Computed values

formula  symmetry  method  result
KSr3AlTiRu2O12  Fd-3m  hybrid DFT (HSE06)  theoretical direct band gap 1.59 eV
Be4AlO4N  P3m1  hybrid DFT (HSE06)  theoretical direct band gap 6.99 eV
SiNF  Pca2_1  hybrid DFT (HSE06)  theoretical direct band gap 7.34 eV
SrFeSi2O6  I4/m  r²SCAN+U  theoretical direct band gap 2.62 eV
SrCuRuO5  C2/c  hybrid DFT (HSE06)  theoretical direct band gap 1.97 eV
RbCuFe2Se4  P3_1  HSEsol  theoretical direct band gap 1.71 eV; theoretical band-gap energy (incl. SOC) 1.61 eV; ρ_calc 4.88 g cm⁻³; ΔE vs. competing phases 85 meV/atom
rhombohedral LaFeO3  -  r²SCAN+U  theoretical direct band gap 2.76 eV
FeInIrS5  C2/m  HSE06+D3  theoretical direct band gap 2.11 eV; ρ_calc 5.65 g cm⁻³
Ba3P2F4  C222  r²SCANh  theoretical direct band gap 1.28 eV; theoretical band-gap energy (incl. SOC) 1.28 eV; ρ_calc 4.33 g cm⁻³; ΔE vs. competing phases 34 meV/atom
Li2Se  I4/mmm  hybrid DFT (HSE06)  theoretical direct band gap 3.69 eV; theoretical band-gap energy (incl. SOC) 3.38 eV
Ga2RuO6  C2/m  DFT (r2SCAN)  theoretical direct band gap 0.27 eV
Sn2GeO4  P2_1/c  r²SCAN+rVV10  theoretical direct band gap 2.77 eV